Calculated properties

Crystal  System  Method  Maximum N–Si–N valence angle [degrees]
gaseous SiH(NMe2)3⁺  doublet, cation of: tris(dimethylamino)silane (3DMAS)  ωB97X-D3(BJ)  111